DFT results

Within DFT-HSE06, BaSrCu4O4 in I-4m2 is found to have a calculated electronic band gap of 2.8 eV.